DFT results

rutile SnO2 in P42/mnm, Li on Sn's site by r2SCAN with HSE06 band edges -> ZPL for capture of a valence-band hole (initial charge state -2) 1.53 eV, lattice relaxation energy for hole capture by the -2 charge state 0.32 eV, avg. phonon energy (h⁺ capture at q = -2) 52 meV, lower limit of the Huang-Rhys parameter for hole capture at q = -2 6.1, classical barrier ΔE_b for non-radiative hole capture in the -2 charge state 1.14 eV, PL band width W(300 K) for hole capture by the -2 state 0.35 eV
fifth intermediate in the aqueous cleavage of the Si-N bond of SiH2(NH2)-NHSiH3 (a cluster model of hydrogen-rich nitride or polysilazane) by water (helped by H3PO4), 3 further explicit waters, etchant at 1 mol/L, associative path; at this point: adduct by B3LYP-D4/C-PCM -> length of the Si–N bond to the leaving group 2.029 angstrom, Si-O bond length (entering group) 1.656 angstrom, angle between the newly formed bond and the leaving-group bond 93 °
clean NiAl(110) surface, surface Al atom (bonded to 6 Ni and 4 Al, and to S of the adsorbate; level with the adsorbate-free surface's top heavy atom; one of 2 alike) beside adsorbed atomic S, coverage 1.08 × 10¹⁴ cm⁻² by PBEsol ΔSCF on r2SCAN+rVV10 geometries (remark: its lab check passed, but had no case like this) -> Al 2p3/2 binding energy shift relative to the substrate peak 0.35 eV
bixbyite indium oxide, N_O defect, charge 0, spin 1/2, about C1 symmetry, nucleus: O with 4 In at 2.15 to 2.25 Å, 2.89 Å from the atom with the most spin by r2SCAN on HSE06 geometries -> ¹⁷O quadrupolar coupling constant C_Q 2.28 MHz, Voronoi spin population of the atom 0.036 electrons
diamond cubic silicon in Fd-3m, no. 227, N_i defect, C2-symmetric defect with net charge -1 by HSE06 at r2SCAN's lattice -> average N–Si bond length (2 bonds of the defect N, 64-site supercell, single k-point) 1.644 angstrom
defect complex of an oxygen vacancy and an added nitrogen atom near the a-HfO2/a-InGaZn4O7 heterointerface, 0.2 angstroms inside the HfO2 (amorphous) from interface 1 by HISS (remark: one site in one model; includes a wider rearrangement of the stack; not checked against measurements) -> E_b(N) at constant q = +1 (vs. free N atom, E_b > 0 means bound) 3.69 eV
gaseous InMe2(OH), name: hydroxodimethylindium by binary-encounter-Bethe (BEB) theory on Hartree-Fock orbitals with an ωB97M-V threshold (remark: not checked against measurements) -> k_ion (Maxwellian electrons, k_BT = 2 eV) 2.3e-16 m³/s, k_ion (Maxwellian electrons, k_BT = 3 eV) 2e-15 m³/s, k_ion (Maxwellian electrons, k_BT = 5 eV) 1.4e-14 m³/s, k_ion (Maxwellian electrons, k_BT = 10 eV) 7.4e-14 m³/s
MoSi2(110) surface step SiCl3F(a) → SiCl3(a) + F(a) (tetragonal phase, Mo/Si-terminated) by r2SCAN+rVV10//rev-vdW-DF2 (remark: not checked against measurements) -> reaction energy for separately adsorbed reactants and products 0.46 eV
HfCp2Cl2 adsorbed on bare Cu(111), molecularly adsorbed at 1.14 per nm² by r2SCAN+rVV10 (remark: this method missed its lab check) -> adsorption energy (negative if bound) -1.00 eV
the gas-phase reaction PH2(tBu) → PH2 + tBu by PBE0-D3(BJ) -> P-C bond length to the leaving ligand in the reactant 1.873 angstrom, sum of Wiberg-Mayer bond orders to the leaving ligand 0.95, reciprocal of the compliance constant of the bond that breaks 247 N/m, QTAIM charge of the leaving ligand in the reactant -0.39 e, electronic dissociation energy with fragments kept at their geometries in the reactant 312 kJ/mol
gaseous Ni(OH)⁻, triplet, anion of: hydroxonickel by ωB97X-D3(BJ) (remark: a ground state's spin is unsure) -> zero-point energy correction 0.308 eV
amorphous InGaZnO4 (a-InGaZnO4), O atom (bonded to 2 In and 1 Ga at 1.84 to 2.12 Å), defect-free, melt-quenched sample 6 by LAK on r2SCAN geometries (remark: such values missed their lab check; a learned potential made the glass) -> ¹⁷O NMR quadrupolar coupling parameter C_Q 3.81 MHz
zinc-blende Si0.5Ge0.5 in F-43m, no. 216, P_Si defect, an ordered alloy, charge +1, atom: Si with 4 Ge at 2.40 to 2.41 Å, 3.9 Å from the defect by HSE06 ΔSCF on r2SCAN geometries (remark: such values missed their lab check; metastable, as the same atoms form a lower defect; one k-point can split like atoms by about 0.3 eV; the frozen core may make Si's shifts 10 to 20% too large) -> Si 2p core-electron binding energy shift (ΔCEBE) relative to the pristine lattice 0.29 eV
InP in F-43m, under a constant hydrostatic pressure of 8 GPa, in shear on (111) along [11-2], other stresses relaxed, stress and strain counted from the hydrostatic state by RPBE (remark: not checked against measurements) -> theoretical strength in shear τ_th (first local maximum of the Cauchy stress) 2.93 GPa, γ_eng at τ_peak 28 %
the gas-phase ion-pair formation e⁻ + HfF2(OH)2 → HfF(OH)2⁺ + F⁻ + e⁻ by CCSD(T)//ωB97X-D3(BJ) (remark: not checked against measurements) -> thermochemical reaction threshold ΔE(0 K) 10.53 eV
polar o-ZrO2 with 3.12% of the cations replaced by Ce, zero external stress, random alloy modelled by one Zr31CeO64 SQS by PBEsol -> mean strain-clamped static permittivity, electronic plus ionic 27.1, static dielectric tensor component ε_11 at fixed strain, with 1 along the long axis a 23.2, constant-strain static dielectric constant, b-axis component 29.5, static relative permittivity ε_r along the polar c-axis at constant strain 28.5